gaseous WO(OH)⁺, triplet, cation of: hydroxooxotungsten; PBE0-D3(BJ)//ωB97X-D3(BJ) (remark: the singlet is spin-contaminated, so the true gap is probably about twice this); electronic energy of the singlet relative to the triplet: 0.25 eV